Simulation summary

Within HSE06, Pb$_{7}$TeO$_{13}$ (R3m, no. 160) is found to have a theoretical least direct gap of 2.40 eV, a theoretical band gap with spin-orbit coupling of 2.09 eV and a theoretical least direct gap with spin-orbit coupling of 2.35 eV. Within r2SCAN, ScY$_{4}$Se$_{5}$ (I4/m, no. 87) is found to have a states at the Fermi level of 0.51 per eV per atom. Within r2SCAN, Ga$_{2}$AgY$_{2}$ (C2/m, no. 12) is found to have a mean Bader basin volume (Y) of 17.3 Å³, a mean Bader basin volume (Ag) of 24.6 Å³ and a mean Bader basin volume (Ga) of 25.8 Å³. Within r2SCAN, Sr3Rh7Si2 (R-3m) is found to have an interband ε2 (3 eV) of 9.9 and an interband ε2 (5 eV) of 5.7.